Simulation summary

- low quartz (SiO2): DFT-r2SCAN relative energy E_rel (reference: I41/amd structure) -36.24 meV/atom
- CuCr2S4 (Fd-3m), started as Fd-3m: PET-OMat-S (machine-learned potential) relative energy E_rel (reference: I41/amd structure) 0.270 meV/atom
- CeSn (Pm-3m): HSE03 (remark: doubtful: the cells may be in different spin or electronic states, so their differences needn't come from the stated change) relative energy E_rel (reference: I41/amd structure) -286.0 meV/atom
- ordered Hf0.5Zr0.5O2 (I4_1/a): DFT-r2SCAN relative energy E_rel (reference: I41/amd structure) -31.49 meV/atom